Within r²SCAN, Fe4Co5 in I4/mmm is found to have an elastic shear modulus of 121 GPa and an elastic modulus (E) of 302 GPa. rhodonite (Mn4CaSi5O15) was studied in r2SCAN+U, where its elastic shear modulus equals 50 GPa and its elastic modulus (E) equals 130 GPa.